{"formula": "a-InGaZnO (In:Ga:Zn = 1:1:2)", "case": "Ga atom (with a share of the trapped electrons; neighbours O at 1.91, 1.91 and 2.02 Å; nearest metal In at 2.86 Å; 1.4 Å from the defect) at an O vacancy (charge 0; the missing O was bonded to 1 In, 1 Ga and 1 Zn; nearest metals Ga at 1.4 Å, In at 1.8 Å, Zn at 2.4 Å, Zn at 3.2 Å and Zn at 3.3 Å)", "xc": "HSE06 ΔSCF on r2SCAN geometries", "remark": "not checked against measurements; a learned potential made the glass", "Ga 2p chemical shift in binding energy, referenced to the average of all Ga sites in the defect-free film [eV]": -0.51}